Simulation summary

compound & system & method & remark & lower limit of log10 of the uptake rate on Pt(111) over that on HfO2 (250 °C) & lower limit of log10 of the uptake rate on Pt(111) over that on HfO2 (400 °C) & lower limit of log10 of the uptake rate on Pt(111) over that on HfO2 (550 °C) & upper limit of log10 of the uptake rate on Pt(111) over that on HfO2 (250 °C) & upper limit of log10 of the uptake rate on Pt(111) over that on HfO2 (400 °C) & upper limit of log10 of the uptake rate on Pt(111) over that on HfO2 (550 °C) \\
\hline
bare Pt(111) versus amorphous HfO2 with 6.7 OH per nm² & initial uptake of MoO2Cl2 after the inhibitor 3-hexyne (100 Pa; a full layer wherever it stays), precursor at 10 Pa & transition-state theory on optB88-vdW//r2SCAN+rVV10 (no better than guessing on published processes) & r2SCAN+rVV10 missed its lab check on sticking probabilities; first steps on ideal surfaces, not a film's selectivity; one patch of a glass that a learned potential made; the limits are for a further step that takes 1 s or no time; this approach missed its lab check on selectivity; uptake on Pt(111) is rough & -29.3 & -26.6 & -24.8 & -19.6 & -16.2 & -13.9 \\